Crystal  Symmetry  Theory  Result
CaMgAu2Al2  P-3m1  r2SCAN meta-GGA  mean Bader basin volume (Ca) 14.7 Å³; mean Bader basin volume (Mg) 5.9 Å³; mean Bader basin volume (Au) 37.9 Å³; mean Bader basin volume (Al) 12.5 Å³
HoSF  P4/nmm  r2SCAN meta-GGA  mean Bader basin volume (Ho) 13.4 Å³; mean Bader basin volume (S) 23.1 Å³; mean Bader basin volume (F) 10.9 Å³
Ba5Bi2OS  P4/mmm  r2SCAN+rVV10  mean Bader basin volume (Ba) 29.8 Å³; mean Bader basin volume (Bi) 59.0 Å³; mean Bader basin volume (O) 16.8 Å³; mean Bader basin volume (S) 47.9 Å³
Ca₄BiSbS  Cmcm  r2SCAN+rVV10  mean Bader basin volume (Ca) 15.8 Å³; mean Bader basin volume (Bi) 63.3 Å³; mean Bader basin volume (Sb) 62.1 Å³; mean Bader basin volume (S) 28.6 Å³
Pt₂Al₃  P3̄m1  r2SCAN meta-GGA  mean Bader basin volume (Pt) 30.9 Å³; mean Bader basin volume (Al) 6.0 Å³
CaSnVF₆  P3̄1c  r2SCAN+U  mean Bader basin volume (Ca) 11.9 Å³; mean Bader basin volume (Sn) 20.4 Å³; mean Bader basin volume (V) 10.6 Å³; mean Bader basin volume (F) 16.1 Å³
LaAgAl  Imm2  r2SCAN meta-GGA  mean Bader basin volume (La) 24.1 Å³; mean Bader basin volume (Ag) 27.8 Å³; mean Bader basin volume (Al) 20.8 Å³
NiPdSi  P6̄2m  r2SCAN meta-GGA  mean Bader basin volume (Ni) 11.2 Å³; mean Bader basin volume (Pd) 15.4 Å³; mean Bader basin volume (Si) 10.7 Å³
TbCr₂Si₂  I4/mmm  r2SCAN meta-GGA  mean Bader basin volume (Tb) 16.8 Å³; mean Bader basin volume (Cr) 13.4 Å³; mean Bader basin volume (Si) 20.7 Å³
ZnMn2Te4  Fd-3m  r2SCAN+rVV10  mean Bader basin volume (Zn) 17.2 Å³; mean Bader basin volume (Mn) 12.9 Å³; mean Bader basin volume (Te) 36.3 Å³
La₂MnFeO₆  P1̄  r2SCAN+U  mean Bader basin volume (La) 17.4 Å³; mean Bader basin volume (Mn) 6.6 Å³; mean Bader basin volume (Fe) 8.3 Å³; mean Bader basin volume (O) 11.6 Å³
Cr3Ir7  C2/m  r2SCAN meta-GGA  mean Bader basin volume (Cr) 9.0 Å³; mean Bader basin volume (Ir) 15.8 Å³
SmPt₄In  F4̄3m  r2SCAN meta-GGA  mean Bader basin volume (Sm) 16.6 Å³; mean Bader basin volume (Pt) 19.0 Å³; mean Bader basin volume (In) 18.0 Å³
La₂Au₇Al₁₂  P3̄  r2SCAN meta-GGA  mean Bader basin volume (La) 21.9 Å³; mean Bader basin volume (Au) 34.8 Å³; mean Bader basin volume (Al) 8.9 Å³
ScSbO₃  C2/c  r2SCAN meta-GGA  mean Bader basin volume (Sc) 8.7 Å³; mean Bader basin volume (Sb) 19.0 Å³; mean Bader basin volume (O) 14.0 Å³
BaSrLa₄O₈  Pmc2₁  r2SCAN meta-GGA  mean Bader basin volume (Ba) 23.5 Å³; mean Bader basin volume (Sr) 17.7 Å³; mean Bader basin volume (La) 18.8 Å³; mean Bader basin volume (O) 15.7 Å³
Ti₆AuAl₅  P2/m  r2SCAN meta-GGA  mean Bader basin volume (Ti) 12.5 Å³; mean Bader basin volume (Au) 27.7 Å³; mean Bader basin volume (Al) 18.4 Å³
NbC₂H₆SeCl₅  Cmc2₁  r2SCAN+rVV10  mean Bader basin volume (Nb) 11.2 Å³; mean Bader basin volume (C) 11.4 Å³; mean Bader basin volume (H) 6.3 Å³; mean Bader basin volume (Se) 27.5 Å³; mean Bader basin volume (Cl) 30.7 Å³
RbFeF₃  Cmmm  r2SCAN+U  mean Bader basin volume (Rb) 22.2 Å³; mean Bader basin volume (Fe) 9.4 Å³; mean Bader basin volume (F) 13.7 Å³
C12H18N4O6  P21/c  r2SCAN+rVV10  mean Bader basin volume (C) 8.1 Å³; mean Bader basin volume (H) 5.9 Å³; mean Bader basin volume (O) 15.4 Å³; mean Bader basin volume (N) 14.2 Å³
C₁₂H₈CuN₁₀  P2₁/c  r2SCAN+rVV10  mean Bader basin volume (Cu) 9.1 Å³; mean Bader basin volume (C) 9.1 Å³; mean Bader basin volume (N) 17.2 Å³; mean Bader basin volume (H) 6.1 Å³
GaTeF  Pm  r2SCAN+rVV10  mean Bader basin volume (Ga) 15.4 Å³; mean Bader basin volume (Te) 36.3 Å³; mean Bader basin volume (F) 16.5 Å³
MnPd4Au4  I4/mmm  r2SCAN meta-GGA  mean Bader basin volume (Mn) 10.7 Å³; mean Bader basin volume (Pd) 15.6 Å³; mean Bader basin volume (Au) 17.7 Å³
RbBiTi₂O₆  C2/c  r2SCAN meta-GGA  mean Bader basin volume (Rb) 24.0 Å³; mean Bader basin volume (Bi) 23.4 Å³; mean Bader basin volume (Ti) 8.7 Å³; mean Bader basin volume (O) 18.7 Å³